formula & theory & remark & E_segr vs the same defect in bulk WSi₂ (<0 = bound) [eV] \\
\hline
diffusion of the Si vacancy along the (114)[1-10] symmetric tilt grain boundary in C11b WSi2 & r²SCAN & not checked against measurements & -2.15 \\